1. Sc2InGaO6 (space group R3): LDA (remark: doubtful: it includes the strain energy of another functional's geometry) energy relative to the composition-weighted average of ScInO₃ and ScGaO₃ in their R3c forms 7.810 meV atom⁻¹